Computed values

| compound | symmetry | system | functional | remark | result |
|---|---|---|---|---|---|
| copper dialuminide (CuAl2) | #140 | magnesium atoms randomly occupying aluminum lattice sites, concentration 4% on the aluminum sublattice, 2.9 per 100 sites overall | PBEsol | - | atomic RMSD from ideal lattice sites 0.05 Å; maximum principal strain relative to the perfect crystal at equal volume, in any cell, ±2 percentage points 0.8 % |
| hydroxylated (0001) surface of α-Al2O3 with a bridging OH density of 15.3 nm⁻² | - | O atom (in C6H14O3V; bonded to V; accepting an H bond from O) of the adsorbed product of the step O-H* + VO(OiPr)3 → O-VO(OiPr)2* + iPrOH, θ = 0.73 nm⁻² | HSE06 ΔSCF on r2SCAN+rVV10 geometries | not checked against measurements; the product may have lower forms; less sure, as electrons probably drifted into a level that the hole pulls down | core-level O 1s binding-energy shift (relative to O bonded to V in gaseous VO(OiPr)3) -1.16 eV |
| Zn-doped BAs (F-43m, 5.7×10²⁰ cm⁻³, 1.56% of B sites substituted) | - | periodic dopants in charge state q = 0, undoped lattice parameters from r2SCAN, w/o SOC | TASK on r2SCAN geometries | the same calculation in HSE06 missed its lab check | hole conductivity effective mass 0.319 m₀; intraband plasma frequency 1.57 eV |
| tungsten disilicide (WSi2) | #139 | S bound to the W vacancy, relative to the defect-free crystal, S adjacent to 5 Si, H2S as S source and H2 as by-product, pure W as reservoir for the removed W | RPBE on rescaled r2SCAN geometries | not checked against measurements; vacancy energies converge slowly with the cell's size in this crystal | heat of solution without zero-point correction 5.20 eV; solution energy with zero-point vibrational energy (ZPVE) evaluated at the r2SCAN level 5.12 eV |
| thermally activated ALD of NiAl on aluminum-terminated NiAl(100) with Ni(CO)4 in the first half-cycle and Al(CH3CH(CH2)CH3)3 in the second | - | doses: 10 Pa for 2 s then 100 Pa for 10 s, with 5 s purges | a mean-field microkinetic model on RPBE//rev-vdW-DF2 (worse than guessing on published processes) | this model missed its lab check; growth from the precursor alone may be false; the model has no sink for the precursor's carbon, so any that stays limits growth; saturation is unsure, as dense layers rebuild the surface; no growth of NiAl, with solid C favoured; that may be false, as this functional puts deposition too far uphill; not yet steady | net Al growth per cycle at 100 °C 0.00 atoms/nm²; net Ni growth per cycle at 100 °C 0.049 atoms/nm² |
| IGZO (InGaZnO4) | #10 | (O_i–Al_Zn) defect complex, no cation disorder, net spin moment 0 μB in charge state +1 and 1 μB in charge state 0, charge state +1 being a metastable configuration | HISS | one charge is never the lowest (negative U) | configuration-coordinate difference ΔQ between the q = +1 and q = 0 equilibrium geometries 3.98 amu^½ Å; largest single-atom relaxation between charge states +1 and 0 0.53 Å |
| alpha-quartz SiO2 | P3221 | C on O's site next to interstitial K, charge +1, spin 1, about C1 symmetry | PBEsol on HSE06 geometries | - | summed spin population Σρ(C) 1.62 electrons; summed spin population Σρ(K) 0.04 electrons; summed spin population Σρ(O) 0.26 electrons; summed spin population Σρ(Si) 0.09 electrons |
| CdTe | F-43m | interstitial Ag at the Te core of the Frank partial of interstitial type, Burgers vector 1/3⟨111⟩, line along ⟨110⟩, fault plane (111), lowest core structure found, one defect per 18.5 Å of line | r2SCAN | this method missed its lab check in Si; the clean core has a lower form, which was corrected for; includes the potential of a charged line, which depends on the cell | defect–dislocation binding energy for q = +1, positive for attraction 0.69 eV |